- dimer-reconstructed Si(100)-(2×1) surface with each dimer atom capped by one H, etch step (*Si)2(*SiH)SiF + HF(g) + HF(g) → (*Si)2SiF2 + *SiH2 + HF(g) (HF breaking the Si-Si dimer bond, with a second HF as the proton's relay), 1.18 nm² supercell: transition-state theory on r2SCAN+rVV10 (remark: this method missed its lab check on barriers) log10 of the rate constant (s⁻¹) from the adsorbed state at 25 °C -9.2, log10 of the rate constant (s⁻¹) from the adsorbed state at 250 °C -0.3, log10 of the rate constant (s⁻¹) from the adsorbed state at 600 °C 4.4
- α-cristobalite SiO2(101) with 4.9 single Si-OH groups per nm², reaction O-Sn(NMe2)3* + O3 → O-Sn(NMe2)2(NMeCH2-OOOH)* (oxidant's insertion; following O-H* + Sn(NMe2)4 → O-Sn(NMe2)3* + HNMe2; the grafted Sn is bonded to one O of the surface), 1.63 nm² supercell: transition-state theory on r2SCAN+rVV10 (remark: not checked against measurements; a higher saddle may lie on the way; a lower path may exist; an electron probably moves on adsorption; one determinant describes ozone poorly; the surface has already gained unpaired spins) log10 of the rate constant in s⁻¹ from the adsorbed state at 100 °C 4.6, log10 of the rate constant in s⁻¹ from the adsorbed state at 200 °C 6.4, log10 of the rate constant in s⁻¹ from the adsorbed state at 300 °C 7.6, log10 of the rate constant in s⁻¹ from the adsorbed state at 400 °C 8.4